{"compound": "Ca2CuTaO6", "space_group": "P21/m, No. 11", "method": "r²SCAN", "theoretical electronic band gap E_g with SOC included [eV]": 0.00}
{"compound": "Na3Li3In2F12", "space_group": "Ia-3d, No. 230", "method": "r²SCAN", "shear modulus of elasticity [GPa]": 20.8, "modulus of elasticity [GPa]": 53.8, "Poisson's ratio": 0.30, "density [g/cm^3]": 3.64, "bulk modulus B [GPa]": 43.9, "A_U": 0.07}
{"compound": "CaZn(SO4)2", "space_group": "P-3, No. 147", "method": "r²SCAN", "zz component of the Ca electric-field-gradient tensor in its principal axis system [×10²¹ V/m²]": -2.58, "quadrupole asymmetry parameter for calcium": 0.00, "magnitude of e²qQ/h at the Ca site [MHz]": 2.54, "highest-frequency Ca NQR line [MHz]": 0.545, "zz component of the Zn electric-field-gradient tensor in its principal axis system [×10²¹ V/m²]": -1.36, "quadrupole asymmetry parameter for zinc": 0.00}
{"compound": "Ti8BiSb2", "space_group": "C2/m, No. 12", "method": "r²SCAN", "average volume per atom [Å3/atom]": 18.9}
{"compound": "Sr4CaMn2O6S2", "space_group": "P-4m2", "method": "r²SCAN", "saturation magnetisation μ_0M_s [T]": 0.37, "DOS spin polarization at E_F [%]": 100}
{"compound": "HfNbMo2", "space_group": "Fm-3m, No. 225", "method": "r²SCAN", "wavelength of the dip in R(λ) [nm]": 480, "reflectivity at the dip wavelength [%]": 48}
{"compound": "LiC3O3N3H3Cl", "space_group": "R3m, No. 160", "method": "r2SCAN+rVV10", "energy offset between the first and second valence bands [eV]": 0.06}
{"compound": "BiO(IO3)", "space_group": "Pca21", "method": "r2SCAN+rVV10", "density of states effective mass of holes [m_e]": 6.7, "N_V (300 K) [cm⁻³]": 4.3e+20, "energy offset between the first and second valence bands [eV]": 0.00}
{"compound": "C15H14N2O4", "space_group": "C2/c, No. 15", "method": "r2SCAN+rVV10", "zz component of the N electric-field-gradient tensor in its principal axis system [×10²¹ V/m²]": -9.78, "quadrupole asymmetry parameter for nitrogen": 0.33, "magnitude of e²qQ/h at the N site [MHz]": 4.83, "highest-frequency N NQR line [MHz]": 4.02}
{"compound": "Pd2OF2", "space_group": "I41/amd, No. 141", "method": "r²SCAN", "energy above the ground-state hull [meV atom⁻¹]": 109, "cohesive energy of the solid [eV/atom]": 3.53, "density [g/cm^3]": 4.72}
{"compound": "Rb3U3NpS8", "space_group": "R-3m", "method": "r2SCAN+rVV10", "U spin moment magnitude (with SOC) [μB]": 2.26, "Np spin moment magnitude (with SOC) [μB]": 3.37, "net spin moment μ_S from a spin-orbit calculation [μB per formula unit]": 11.53}
{"compound": "La3Ir7Ge2", "space_group": "R-3m", "method": "r²SCAN", "zz component of the Ge electric-field-gradient tensor in its principal axis system [×10²¹ V/m²]": -7.80, "quadrupole asymmetry parameter for germanium": 0.00, "magnitude of e²qQ/h at the Ge site [MHz]": 36.9, "highest-frequency Ge NQR line [MHz]": 6.16}
{"compound": "LaIrSiP", "space_group": "P4/nmm, No. 129", "method": "r²SCAN", "shear modulus of elasticity [GPa]": 68.2, "modulus of elasticity [GPa]": 171, "Poisson's ratio": 0.25, "density [g/cm^3]": 8.09, "bulk modulus B [GPa]": 111, "A_U": 0.77}
{"compound": "K4ZnW3O12", "space_group": "P-1, No. 2", "method": "r²SCAN", "hole effective mass m_h* at 8° from [100] [m_e]": 18, "hole effective mass at 8° from the c* axis [m_e]": 44}
{"compound": "CsBr2F7", "space_group": "P21/c, No. 14", "method": "r²SCAN", "density-of-states mass of conduction electrons [m_e]": 13, "N_C (300 K) [cm⁻³]": 1.2e+21, "energy separation to the next conduction band [eV]": 0.00, "m_h* [m_e]": 19, "density of states effective mass of holes [m_e]": 11, "N_V (300 K) [cm⁻³]": 9.3e+20}
{"compound": "PdAsO4", "space_group": "Cm", "method": "r²SCAN", "remark": "elastically unstable", "density [g/cm^3]": 6.17}